Relaxed structures from a DFT study of these cases:
- the reaction [C3H3N2]* + Ru(tmm)(CO)3 → [C3H3N2]Ru(tmm)(CO)2* + CO (Ru(tmm)(CO)3 = tricarbonyl(trimethylenemethane)ruthenium) at a full inhibitor layer of imidazole (bound by imidazole → C3H3N2* + ½ H2; 3.9 per nm²) on bare TiN(100)
- the reaction Ru(tmm)(CO)3 → Ru(tmm)(CO)2* + CO* (Ru(tmm)(CO)3 = tricarbonyl(trimethylenemethane)ruthenium) at a full inhibitor layer of imidazole (bound by imidazole → C3H3N2* + ½ H2; 3.9 per nm²) on bare TiN(100)
- tricarbonyl(trimethylenemethane)ruthenium adsorbed on a full inhibitor layer of imidazole (bound by imidazole → C3H3N2* + ½ H2; 3.9 per nm²), less one molecule per cell, on bare TiN(100)
- the reaction Ru(tmm)(CO)3 → Ru(tmm)(CO)2* + CO* (Ru(tmm)(CO)3 = tricarbonyl(trimethylenemethane)ruthenium) at a full inhibitor layer of imidazole (bound by imidazole → C3H3N2* + ½ H2; 3.9 per nm²), less one molecule per cell, on bare TiN(100)
- the reaction [C3H3N2]* + Ru(tmm)(CO)3 → [C3H3N2]Ru(tmm)(CO)2* + CO (Ru(tmm)(CO)3 = tricarbonyl(trimethylenemethane)ruthenium) at a full inhibitor layer of imidazole (bound by imidazole → C3H3N2* + ½ H2; 3.9 per nm²), less one molecule per cell, on bare TiN(100)

They can include metastable forms and reference structures, such as a clean host or a free molecule. Learned potentials proposed many of the starting structures, and made any amorphous part.

A slab (C27H27N94O2RuTi80), relaxed in r2SCAN+rVV10 with the first 80 atoms held:
231
Lattice="13.3585 0 0 0 13.3585 0 0 0 27.5" pbc="T T F"
N 0 0 6
N 6.679 0 6
Ti 4.676 0.668 6
Ti 11.355 0.668 6
N 2.672 1.336 6
N 9.351 1.336 6
Ti 0.668 2.004 6
Ti 7.347 2.004 6
N 5.343 2.672 6
N 12.023 2.672 6
Ti 3.34 3.34 6
Ti 10.019 3.34 6
N 1.336 4.008 6
N 8.015 4.008 6
Ti 6.011 4.676 6
Ti 12.691 4.676 6
N 4.008 5.343 6
N 10.687 5.343 6
Ti 2.004 6.011 6
Ti 8.683 6.011 6
N 0 6.679 6
N 6.679 6.679 6
Ti 4.676 7.347 6
Ti 11.355 7.347 6
N 2.672 8.015 6
N 9.351 8.015 6
Ti 0.668 8.683 6
Ti 7.347 8.683 6
N 5.343 9.351 6
N 12.023 9.351 6
Ti 3.34 10.019 6
Ti 10.019 10.019 6
N 1.336 10.687 6
N 8.015 10.687 6
Ti 6.011 11.355 6
Ti 12.691 11.355 6
N 4.008 12.023 6
N 10.687 12.023 6
Ti 2.004 12.691 6
Ti 8.683 12.691 6
Ti 0 0 8.112
Ti 6.679 0 8.112
N 4.676 0.668 8.112
N 11.355 0.668 8.112
Ti 2.672 1.336 8.112
Ti 9.351 1.336 8.112
N 0.668 2.004 8.112
N 7.347 2.004 8.112
Ti 5.343 2.672 8.112
Ti 12.023 2.672 8.112
N 3.34 3.34 8.112
N 10.019 3.34 8.112
Ti 1.336 4.008 8.112
Ti 8.015 4.008 8.112
N 6.011 4.676 8.112
N 12.691 4.676 8.112
Ti 4.008 5.343 8.112
Ti 10.687 5.343 8.112
N 2.004 6.011 8.112
N 8.683 6.011 8.112
Ti 0 6.679 8.112
Ti 6.679 6.679 8.112
N 4.676 7.347 8.112
N 11.355 7.347 8.112
Ti 2.672 8.015 8.112
Ti 9.351 8.015 8.112
N 0.668 8.683 8.112
N 7.347 8.683 8.112
Ti 5.343 9.351 8.112
Ti 12.023 9.351 8.112
N 3.34 10.019 8.112
N 10.019 10.019 8.112
Ti 1.336 10.687 8.112
Ti 8.015 10.687 8.112
N 6.011 11.355 8.112
N 12.691 11.355 8.112
Ti 4.008 12.023 8.112
Ti 10.687 12.023 8.112
N 2.004 12.691 8.112
N 8.683 12.691 8.112
Ti 11.374 0.646 10.229
Ti 4.676 0.656 10.248
N 9.352 1.341 10.22
Ti 0.667 2.011 10.231
Ti 7.312 1.995 10.238
Ti 3.355 3.329 10.246
Ti 10.037 3.361 10.227
N 8.016 4 10.244
Ti 6.009 4.681 10.219
Ti 12.685 4.675 10.226
N 4.005 5.344 10.249
Ti 2.003 6.016 10.235
Ti 8.679 6.013 10.226
N 13.355 6.681 10.224
Ti 4.682 7.347 10.236
Ti 11.339 7.324 10.246
Ti 0.662 8.694 10.184
Ti 7.346 8.673 10.216
Ti 3.34 10.036 10.248
Ti 10.031 10.018 10.245
N 1.336 10.691 10.242
N 8.013 10.679 10.245
Ti 6.003 11.375 10.241
Ti 12.689 11.359 10.236
Ti 2.004 12.688 10.24
Ti 8.68 12.683 10.177
N 6.676 0 10.272
N 2.67 1.335 10.257
N 5.339 2.67 10.262
N 12.026 2.666 10.254
N 1.34 4.011 10.27
N 10.685 5.342 10.252
N 6.678 6.678 10.254
N 2.677 8.022 10.272
N 9.349 8.015 10.256
N 12.013 9.346 10.273
N 5.342 9.355 10.254
N 4.007 12.027 10.264
N 10.689 12.016 10.264
N 0.006 13.357 10.257
N 8.684 12.665 12.144
Ti 9.352 1.336 12.207
Ti 8.01 4.006 12.241
Ti 13.349 6.683 12.228
N 0.658 8.706 12.15
N 11.342 0.663 12.322
Ti 2.638 1.345 12.27
N 0.675 2.029 12.303
Ti 12.051 2.657 12.28
N 3.328 3.343 12.343
N 10.015 3.319 12.345
N 6.015 4.695 12.305
N 12.699 4.677 12.316
Ti 4.011 5.348 12.251
N 2.006 6.038 12.336
N 8.677 5.99 12.302
Ti 9.332 8.006 12.286
N 7.348 8.717 12.284
Ti 5.351 9.338 12.263
Ti 1.333 10.684 12.291
Ti 8.029 10.696 12.289
N 6.026 11.345 12.313
N 12.667 11.364 12.335
N 2.002 12.675 12.333
Ti 6.713 0.012 12.386
N 4.686 0.671 12.363
N 7.365 2.005 12.359
Ti 5.369 2.646 12.437
Ti 1.342 4.06 12.361
Ti 6.676 6.656 12.421
N 4.662 7.346 12.367
N 11.346 7.332 12.366
Ti 2.643 8.018 12.364
Ti 12.01 9.319 12.37
N 3.353 10.022 12.358
N 10.028 9.996 12.371
Ti 10.678 12.033 12.364
Ti 13.331 13.329 12.422
Ti 10.695 5.315 12.46
Ti 4.033 12.018 12.475
N 6.949 6.977 14.437
C 8.969 0.081 14.537
N 0.049 0.255 14.478
H 9.303 1.123 14.508
N 5.479 2.893 14.521
O 1.306 4.513 14.543
N 10.723 5.182 14.515
N 4.237 12.006 14.53
H 9.083 6.836 14.621
H 0.195 6.924 14.567
C 0.422 7.994 14.565
N 1.678 8.455 14.583
N 12.803 8.934 14.627
N 9.837 12.409 14.613
N 7.665 13.121 14.575
H 10.055 3.169 14.819
C 1.504 9.821 14.752
C 0.149 10.099 14.797
C 9.005 11.326 14.813
C 7.687 11.757 14.785
H 2.158 13.353 14.767
C 1.292 0.624 14.916
H 11.513 1.162 14.915
H 3.366 2.983 14.871
C 8.186 7.388 14.865
H 4.323 9.892 14.943
C 12.584 1.246 14.981
H 7.544 3.287 15.026
H 5.012 7.663 15.032
H 9.382 10.34 15.045
H 2.328 10.479 14.975
H 13.018 11.047 14.966
H 6.783 11.205 14.991
H 4.454 0.727 15.052
C 4.353 3.333 15.119
C 6.079 7.784 15.124
C 6.502 3.494 15.227
H 11.41 7.117 15.172
C 10.42 4.077 15.273
C 4.452 10.899 15.316
C 11.164 6.104 15.445
C 4.487 13.063 15.385
C 1.867 4.819 15.544
N 1.316 1.743 15.625
C 0.01 2.141 15.677
N 8.15 8.365 15.763
C 6.822 8.621 15.939
N 4.583 4.179 16.119
H 13.049 3.021 16.217
C 5.95 4.286 16.202
N 10.628 4.227 16.562
H 6.457 9.365 16.633
N 4.795 11.175 16.556
C 4.814 12.545 16.61
C 11.097 5.511 16.682
H 6.432 4.917 16.932
C 3.295 6.968 16.896
O 3.465 8.103 16.968
Ru 2.874 5.127 17.053
H 5.068 13.073 17.516
H 11.335 5.941 17.642
H 1.369 2.882 18.002
C 2.34 3.292 18.239
H 3.162 2.586 18.267
H 0.416 5.102 18.416
C 1.409 5.464 18.656
C 2.424 4.499 18.987
C 3.732 5.049 19.13
H 1.455 6.447 19.111
H 4.576 4.372 19.204
H 3.848 6.017 19.602

A slab (C25H24N92O3RuTi80), relaxed in r2SCAN+rVV10 with the first 80 atoms held:
225
Lattice="13.3585 0 0 0 13.3585 0 0 0 27.5" pbc="T T F"
N 0 0 6
N 6.679 0 6
Ti 4.676 0.668 6
Ti 11.355 0.668 6
N 2.672 1.336 6
N 9.351 1.336 6
Ti 0.668 2.004 6
Ti 7.347 2.004 6
N 5.343 2.672 6
N 12.023 2.672 6
Ti 3.34 3.34 6
Ti 10.019 3.34 6
N 1.336 4.008 6
N 8.015 4.008 6
Ti 6.011 4.676 6
Ti 12.691 4.676 6
N 4.008 5.343 6
N 10.687 5.343 6
Ti 2.004 6.011 6
Ti 8.683 6.011 6
N 0 6.679 6
N 6.679 6.679 6
Ti 4.676 7.347 6
Ti 11.355 7.347 6
N 2.672 8.015 6
N 9.351 8.015 6
Ti 0.668 8.683 6
Ti 7.347 8.683 6
N 5.343 9.351 6
N 12.023 9.351 6
Ti 3.34 10.019 6
Ti 10.019 10.019 6
N 1.336 10.687 6
N 8.015 10.687 6
Ti 6.011 11.355 6
Ti 12.691 11.355 6
N 4.008 12.023 6
N 10.687 12.023 6
Ti 2.004 12.691 6
Ti 8.683 12.691 6
Ti 0 0 8.112
Ti 6.679 0 8.112
N 4.676 0.668 8.112
N 11.355 0.668 8.112
Ti 2.672 1.336 8.112
Ti 9.351 1.336 8.112
N 0.668 2.004 8.112
N 7.347 2.004 8.112
Ti 5.343 2.672 8.112
Ti 12.023 2.672 8.112
N 3.34 3.34 8.112
N 10.019 3.34 8.112
Ti 1.336 4.008 8.112
Ti 8.015 4.008 8.112
N 6.011 4.676 8.112
N 12.691 4.676 8.112
Ti 4.008 5.343 8.112
Ti 10.687 5.343 8.112
N 2.004 6.011 8.112
N 8.683 6.011 8.112
Ti 0 6.679 8.112
Ti 6.679 6.679 8.112
N 4.676 7.347 8.112
N 11.355 7.347 8.112
Ti 2.672 8.015 8.112
Ti 9.351 8.015 8.112
N 0.668 8.683 8.112
N 7.347 8.683 8.112
Ti 5.343 9.351 8.112
Ti 12.023 9.351 8.112
N 3.34 10.019 8.112
N 10.019 10.019 8.112
Ti 1.336 10.687 8.112
Ti 8.015 10.687 8.112
N 6.011 11.355 8.112
N 12.691 11.355 8.112
Ti 4.008 12.023 8.112
Ti 10.687 12.023 8.112
N 2.004 12.691 8.112
N 8.683 12.691 8.112
N 0.007 -0.001 10.247
N 6.678 0 10.25
Ti 11.354 0.642 10.237
Ti 4.667 0.661 10.228
N 2.67 1.338 10.244
N 9.344 1.34 10.249
Ti 0.664 1.999 10.236
Ti 7.311 2.011 10.236
N 12.021 2.667 10.246
Ti 3.366 3.333 10.235
Ti 10.025 3.35 10.232
N 1.34 4.008 10.242
Ti 6.017 4.692 10.232
Ti 12.685 4.684 10.231
N 4.007 5.344 10.243
Ti 2.005 6.024 10.225
Ti 8.678 6.01 10.231
N 0 6.681 10.24
Ti 11.344 7.328 10.192
Ti 4.667 7.352 10.23
N 9.35 8.018 10.25
Ti 0.697 8.67 10.228
Ti 7.347 8.664 10.233
N 5.348 9.353 10.248
N 12.03 9.35 10.245
Ti 3.345 10.021 10.229
Ti 10.017 10.035 10.226
N 1.335 10.686 10.243
Ti 5.997 11.362 10.237
Ti 12.682 11.373 10.227
Ti 2.025 12.685 10.229
Ti 8.696 12.683 10.205
N 5.342 2.674 10.256
N 8.015 4.005 10.251
N 10.683 5.338 10.265
N 6.678 6.681 10.253
N 2.677 8.018 10.256
N 8.009 10.683 10.259
N 4.009 12.021 10.255
N 10.687 12.019 10.258
Ti 2.673 1.335 12.242
Ti 12.018 2.67 12.241
Ti 4.005 5.347 12.243
N 11.354 7.369 12.206
Ti 5.351 9.359 12.249
Ti 12.022 9.35 12.24
Ti 1.34 10.681 12.235
N 8.655 12.703 12.242
Ti 6.665 0 12.256
N 4.669 0.66 12.326
Ti 9.346 1.318 12.252
N 3.334 3.345 12.346
Ti 1.327 4.015 12.273
Ti 8.017 4.006 12.251
N 6.015 4.686 12.327
N 12.689 4.67 12.335
N 1.993 6.007 12.311
N 8.679 5.996 12.303
Ti 13.346 6.699 12.265
N 4.671 7.35 12.315
Ti 9.37 8.008 12.278
N 3.343 10.02 12.336
N 10.037 10 12.309
Ti 8.038 10.706 12.306
N 6.024 11.354 12.346
N 1.999 12.691 12.334
Ti 13.349 13.349 12.294
N 11.354 0.668 12.359
N 0.669 2.003 12.364
N 7.349 2 12.367
N 10.022 3.336 12.386
Ti 10.715 5.324 12.403
N 0.666 8.688 12.352
N 7.358 8.693 12.36
N 12.693 11.34 12.367
Ti 10.704 11.998 12.4
Ti 5.34 2.679 12.47
Ti 6.682 6.699 12.468
Ti 2.677 8.012 12.471
Ti 4 12.015 12.488
N 5.274 2.712 14.511
O 1.212 4.153 14.542
N 10.994 5.917 14.517
N 6.689 6.762 14.493
N 2.729 7.866 14.512
N 3.983 11.973 14.514
N 10.111 11.987 14.475
O 13.332 13.32 14.621
H 8.963 6.57 14.727
C 10.011 6.838 14.733
H 10.29 0.732 14.781
H 13.123 6.145 14.841
H 4.033 6.173 14.827
C 12.15 6.621 14.787
H 9.173 10.075 14.805
C 9.039 11.151 14.774
C 9.66 13.211 14.846
H 3.389 3.665 14.892
H 6.823 8.87 14.922
H 3.82 0.706 15.029
H 6.57 4.673 15.031
H 4.219 9.874 14.965
H 7.111 1.73 15.098
C 11.802 7.925 15.108
N 10.443 8.06 15.057
H 1.28 9.327 15.136
C 3.208 6.775 15.196
C 13.141 0.846 15.347
C 4.259 3.185 15.306
C 0.578 3.496 15.26
C 6.759 7.865 15.317
C 4.186 10.889 15.339
C 8.019 11.939 15.295
N 8.42 13.244 15.327
C 6.2 2.216 15.404
C 6.662 5.692 15.37
C 1.801 8.412 15.376
H 12.44 8.736 15.426
C 3.922 13.048 15.378
H 7.055 11.633 15.683
O 10.068 3.169 15.914
C 11.162 2.907 16.094
Ru 13.005 2.38 16.436
N 2.646 6.585 16.37
C 1.762 7.629 16.499
N 4.47 3.018 16.596
C 6.716 6.205 16.642
N 6.775 7.574 16.596
N 4.262 11.201 16.613
C 4.094 12.563 16.649
C 5.694 2.406 16.666
H 1.175 7.764 17.395
H 2.292 2.541 17.524
H 6.136 2.127 17.61
H 6.694 5.668 17.578
H 4.131 13.115 17.576
H 1.665 0.817 17.674
C 1.447 1.879 17.691
H 0.779 4.423 18.072
C 13.334 3.712 18.226
H 12.735 0.37 18.449
C 12.548 1.436 18.429
C 0.304 2.333 18.417
H 12.412 4.096 18.644
H 11.61 1.768 18.856

A slab (C25H24N92O3RuTi80), relaxed in r2SCAN+rVV10 with the first 80 atoms held:
225
Lattice="13.3585 0 0 0 13.3585 0 0 0 27.5" pbc="T T F"
N 0 0 6
N 6.679 0 6
Ti 4.676 0.668 6
Ti 11.355 0.668 6
N 2.672 1.336 6
N 9.351 1.336 6
Ti 0.668 2.004 6
Ti 7.347 2.004 6
N 5.343 2.672 6
N 12.023 2.672 6
Ti 3.34 3.34 6
Ti 10.019 3.34 6
N 1.336 4.008 6
N 8.015 4.008 6
Ti 6.011 4.676 6
Ti 12.691 4.676 6
N 4.008 5.343 6
N 10.687 5.343 6
Ti 2.004 6.011 6
Ti 8.683 6.011 6
N 0 6.679 6
N 6.679 6.679 6
Ti 4.676 7.347 6
Ti 11.355 7.347 6
N 2.672 8.015 6
N 9.351 8.015 6
Ti 0.668 8.683 6
Ti 7.347 8.683 6
N 5.343 9.351 6
N 12.023 9.351 6
Ti 3.34 10.019 6
Ti 10.019 10.019 6
N 1.336 10.687 6
N 8.015 10.687 6
Ti 6.011 11.355 6
Ti 12.691 11.355 6
N 4.008 12.023 6
N 10.687 12.023 6
Ti 2.004 12.691 6
Ti 8.683 12.691 6
Ti 0 0 8.112
Ti 6.679 0 8.112
N 4.676 0.668 8.112
N 11.355 0.668 8.112
Ti 2.672 1.336 8.112
Ti 9.351 1.336 8.112
N 0.668 2.004 8.112
N 7.347 2.004 8.112
Ti 5.343 2.672 8.112
Ti 12.023 2.672 8.112
N 3.34 3.34 8.112
N 10.019 3.34 8.112
Ti 1.336 4.008 8.112
Ti 8.015 4.008 8.112
N 6.011 4.676 8.112
N 12.691 4.676 8.112
Ti 4.008 5.343 8.112
Ti 10.687 5.343 8.112
N 2.004 6.011 8.112
N 8.683 6.011 8.112
Ti 0 6.679 8.112
Ti 6.679 6.679 8.112
N 4.676 7.347 8.112
N 11.355 7.347 8.112
Ti 2.672 8.015 8.112
Ti 9.351 8.015 8.112
N 0.668 8.683 8.112
N 7.347 8.683 8.112
Ti 5.343 9.351 8.112
Ti 12.023 9.351 8.112
N 3.34 10.019 8.112
N 10.019 10.019 8.112
Ti 1.336 10.687 8.112
Ti 8.015 10.687 8.112
N 6.011 11.355 8.112
N 12.691 11.355 8.112
Ti 4.008 12.023 8.112
Ti 10.687 12.023 8.112
N 2.004 12.691 8.112
N 8.683 12.691 8.112
Ti 11.356 0.649 10.236
Ti 4.681 0.661 10.241
N 9.344 1.344 10.226
Ti 0.665 1.997 10.241
Ti 7.305 1.996 10.245
N 12.021 2.67 10.244
Ti 3.367 3.334 10.248
Ti 10.024 3.354 10.226
N 1.339 4.005 10.244
N 8.011 4.003 10.25
Ti 6.008 4.688 10.238
Ti 12.682 4.685 10.231
Ti 2.006 6.017 10.223
Ti 8.682 6.013 10.225
N 0.001 6.686 10.245
N 6.679 6.676 10.247
Ti 4.666 7.338 10.223
Ti 11.346 7.335 10.195
N 9.353 8.019 10.248
Ti 0.692 8.683 10.239
Ti 7.35 8.659 10.222
N 5.347 9.351 10.241
Ti 3.337 10.021 10.222
Ti 10.018 10.033 10.238
N 8.009 10.678 10.239
Ti 6.008 11.378 10.235
Ti 12.691 11.374 10.24
Ti 2.015 12.686 10.233
Ti 8.684 12.687 10.184
N 0.004 0.001 10.251
N 6.678 0 10.269
N 2.674 1.336 10.256
N 5.341 2.672 10.265
N 4.003 5.34 10.255
N 10.684 5.343 10.26
N 2.674 8.016 10.256
N 12.029 9.356 10.251
N 1.335 10.69 10.255
N 4.01 12.022 10.259
N 10.689 12.019 10.265
Ti 9.355 1.339 12.219
Ti 12.012 2.676 12.245
Ti 8.016 4.005 12.246
N 11.362 7.382 12.217
Ti 5.346 9.342 12.229
N 8.681 12.669 12.157
N 4.689 0.653 12.337
Ti 2.669 1.319 12.265
Ti 1.325 4.009 12.275
N 6.013 4.684 12.335
N 12.683 4.677 12.339
Ti 3.996 5.356 12.286
N 1.981 5.999 12.293
N 8.681 5.995 12.292
Ti 13.346 6.699 12.265
N 4.684 7.354 12.291
Ti 9.373 8.014 12.28
Ti 12.022 9.366 12.252
N 3.352 10.005 12.317
N 10.032 10.008 12.342
Ti 1.35 10.698 12.276
Ti 8.026 10.674 12.282
N 6.006 11.342 12.334
N 1.989 12.703 12.311
Ti 13.329 13.352 12.304
Ti 6.702 0.002 12.37
N 11.337 0.678 12.36
N 0.664 2.001 12.364
N 7.358 2.005 12.383
N 3.331 3.341 12.357
N 10.02 3.344 12.375
Ti 10.701 5.328 12.397
Ti 6.691 6.696 12.43
Ti 2.671 8.014 12.432
N 0.67 8.692 12.38
N 7.356 8.69 12.353
N 12.684 11.355 12.382
Ti 4.037 11.994 12.442
Ti 10.668 12.03 12.372
Ti 5.343 2.678 12.482
H 9.262 0.968 14.538
N 5.26 2.709 14.542
O 1.128 4.06 14.548
N 10.873 5.968 14.492
N 6.73 6.748 14.478
N 2.808 7.643 14.472
N 3.744 11.911 14.48
O 13.11 0.04 14.639
H 4.554 6.377 14.628
H 8.878 6.737 14.641
N 9.778 12.257 14.628
N 7.611 12.979 14.611
C 8.917 13.291 14.58
C 9.936 6.939 14.709
H 2.482 10.194 14.738
H 3.256 3.398 14.823
C 8.941 11.166 14.806
C 7.628 11.61 14.793
H 12.988 6.04 14.921
C 12.048 6.573 14.864
H 6.739 8.854 14.893
H 4.513 0.482 15.023
H 6.734 4.66 15.024
C 3.544 6.571 14.955
H 9.336 10.176 15.005
H 6.711 11.076 14.993
C 2.667 11.23 14.994
H 7.177 2.006 15.208
C 0.34 3.493 15.184
N 10.425 8.101 15.151
H 0.967 8.44 15.17
C 3.738 13.105 15.163
C 12.828 0.915 15.337
C 4.158 3.043 15.286
C 1.731 7.691 15.298
C 6.735 7.852 15.296
C 11.765 7.874 15.26
C 6.779 5.684 15.358
C 6.195 2.341 15.487
O 9.651 3.233 15.513
C 10.75 2.997 15.72
H 12.419 8.623 15.681
N 2.008 11.89 15.934
C 2.872 6.065 16.046
C 2.678 13.076 16.043
Ru 12.536 2.537 16.297
N 1.72 6.771 16.253
N 4.321 2.91 16.587
C 6.807 6.201 16.629
N 6.777 7.571 16.579
C 5.613 2.467 16.723
H 3.173 5.248 16.687
H 2.406 0.479 16.756
H 6.834 5.668 17.567
H 6.041 2.259 17.691
H 1.581 2.887 17.808
H 13.346 4.832 17.786
C 0.71 2.249 17.913
C 12.538 4.118 17.904
H 0.904 1.202 18.109
H 11.554 4.535 18.084
C 11.724 1.873 18.288
C 12.821 2.791 18.349
H 11.906 0.825 18.487
H 10.725 2.237 18.496

A slab (C18H18N92Ti80), relaxed in r2SCAN+rVV10 with the first 80 atoms held:
208
Lattice="13.3585 0 0 0 13.3585 0 0 0 25" pbc="T T F"
N 0 0 6
N 6.679 0 6
Ti 4.676 0.668 6
Ti 11.355 0.668 6
N 2.672 1.336 6
N 9.351 1.336 6
Ti 0.668 2.004 6
Ti 7.347 2.004 6
N 5.343 2.672 6
N 12.023 2.672 6
Ti 3.34 3.34 6
Ti 10.019 3.34 6
N 1.336 4.008 6
N 8.015 4.008 6
Ti 6.011 4.676 6
Ti 12.691 4.676 6
N 4.008 5.343 6
N 10.687 5.343 6
Ti 2.004 6.011 6
Ti 8.683 6.011 6
N 0 6.679 6
N 6.679 6.679 6
Ti 4.676 7.347 6
Ti 11.355 7.347 6
N 2.672 8.015 6
N 9.351 8.015 6
Ti 0.668 8.683 6
Ti 7.347 8.683 6
N 5.343 9.351 6
N 12.023 9.351 6
Ti 3.34 10.019 6
Ti 10.019 10.019 6
N 1.336 10.687 6
N 8.015 10.687 6
Ti 6.011 11.355 6
Ti 12.691 11.355 6
N 4.008 12.023 6
N 10.687 12.023 6
Ti 2.004 12.691 6
Ti 8.683 12.691 6
Ti 0 0 8.112
Ti 6.679 0 8.112
N 4.676 0.668 8.112
N 11.355 0.668 8.112
Ti 2.672 1.336 8.112
Ti 9.351 1.336 8.112
N 0.668 2.004 8.112
N 7.347 2.004 8.112
Ti 5.343 2.672 8.112
Ti 12.023 2.672 8.112
N 3.34 3.34 8.112
N 10.019 3.34 8.112
Ti 1.336 4.008 8.112
Ti 8.015 4.008 8.112
N 6.011 4.676 8.112
N 12.691 4.676 8.112
Ti 4.008 5.343 8.112
Ti 10.687 5.343 8.112
N 2.004 6.011 8.112
N 8.683 6.011 8.112
Ti 0 6.679 8.112
Ti 6.679 6.679 8.112
N 4.676 7.347 8.112
N 11.355 7.347 8.112
Ti 2.672 8.015 8.112
Ti 9.351 8.015 8.112
N 0.668 8.683 8.112
N 7.347 8.683 8.112
Ti 5.343 9.351 8.112
Ti 12.023 9.351 8.112
N 3.34 10.019 8.112
N 10.019 10.019 8.112
Ti 1.336 10.687 8.112
Ti 8.015 10.687 8.112
N 6.011 11.355 8.112
N 12.691 11.355 8.112
Ti 4.008 12.023 8.112
Ti 10.687 12.023 8.112
N 2.004 12.691 8.112
N 8.683 12.691 8.112
Ti 4.679 0.666 10.244
Ti 11.346 0.652 10.236
N 9.342 1.344 10.227
Ti 0.671 1.995 10.235
Ti 7.307 1.993 10.247
N 12.023 2.669 10.247
Ti 3.375 3.325 10.239
Ti 10.024 3.353 10.223
N 8.01 4.002 10.25
Ti 6.007 4.689 10.234
Ti 12.671 4.688 10.233
Ti 2.009 6.025 10.219
Ti 8.686 6.012 10.225
N 6.679 6.675 10.247
Ti 4.668 7.342 10.221
Ti 11.346 7.334 10.205
Ti 0.69 8.681 10.232
Ti 7.352 8.658 10.223
N 5.348 9.353 10.243
Ti 3.336 10.017 10.224
Ti 10.014 10.034 10.241
N 1.335 10.691 10.246
N 8.01 10.678 10.242
Ti 6.014 11.375 10.241
Ti 12.687 11.369 10.23
Ti 2.023 12.689 10.204
Ti 8.689 12.686 10.187
N 0.001 0.001 10.251
N 6.679 -0.001 10.273
N 2.675 1.336 10.258
N 5.344 2.672 10.263
N 1.339 4.007 10.251
N 4.003 5.34 10.253
N 10.683 5.344 10.263
N 0.001 6.683 10.251
N 2.675 8.018 10.254
N 9.356 8.018 10.25
N 12.027 9.355 10.252
N 4.015 12.02 10.27
N 10.69 12.02 10.267
Ti 9.359 1.337 12.224
Ti 12.022 2.671 12.244
Ti 1.331 4 12.236
Ti 8.008 4.002 12.245
N 11.381 7.382 12.24
Ti 5.347 9.342 12.235
Ti 12.023 9.371 12.248
N 1.979 12.708 12.223
N 8.681 12.668 12.157
N 4.697 0.656 12.331
Ti 2.656 1.307 12.295
N 6.011 4.686 12.329
Ti 3.994 5.361 12.278
N 1.979 5.991 12.3
N 8.672 5.992 12.289
Ti 13.35 6.69 12.27
N 4.678 7.354 12.291
Ti 9.374 8.006 12.289
N 7.357 8.688 12.346
N 3.352 10.014 12.324
N 10.036 10.004 12.343
Ti 1.343 10.708 12.267
Ti 8.029 10.677 12.289
Ti 13.344 13.355 12.269
Ti 6.703 0.004 12.372
N 11.351 0.676 12.38
N 0.664 2.003 12.387
N 7.357 2.004 12.384
N 3.324 3.342 12.35
N 10.017 3.34 12.38
N 12.691 4.671 12.372
Ti 10.68 5.32 12.417
Ti 6.683 6.69 12.436
Ti 2.674 8.029 12.429
N 0.668 8.7 12.36
N 6 11.345 12.362
N 12.684 11.362 12.374
Ti 4.038 11.997 12.413
Ti 10.684 12.037 12.394
Ti 5.336 2.677 12.48
H 9.344 0.967 14.547
N 5.223 2.754 14.523
N 10.662 5.949 14.461
N 6.675 6.777 14.473
H 8.806 7.038 14.525
N 2.758 7.719 14.462
N 3.451 12.136 14.482
N 9.835 12.246 14.591
N 7.678 12.992 14.643
C 8.984 13.292 14.576
H 4.446 6.398 14.741
C 9.88 7.061 14.67
H 2.172 10.427 14.664
C 2.256 11.512 14.711
C 3.2 0.083 14.842
H 3.313 3.696 14.796
H 6.555 8.898 14.811
C 8.993 11.165 14.794
C 7.685 11.623 14.818
H 3.993 0.814 14.885
C 11.861 6.295 15.021
C 3.415 6.615 14.982
H 0.85 8.522 14.977
H 9.387 10.175 14.996
H 6.772 11.096 15.049
H 6.761 4.712 15.099
H 12.694 5.611 15.087
C 1.873 0.174 15.24
H 7.044 1.841 15.206
C 1.589 7.758 15.163
C 6.573 7.909 15.249
N 1.279 12.306 15.151
C 4.191 3.279 15.263
N 10.499 8.058 15.305
C 6.723 5.748 15.396
C 6.129 2.333 15.477
C 11.75 7.582 15.537
H 1.351 1.032 15.638
C 2.611 6.078 15.966
N 1.458 6.807 16.071
H 12.472 8.134 16.116
N 6.547 7.675 16.54
N 4.371 3.215 16.563
H 2.826 5.245 16.619
C 6.645 6.311 16.645
C 5.596 2.616 16.71
H 6.643 5.815 17.603
H 6.017 2.42 17.684
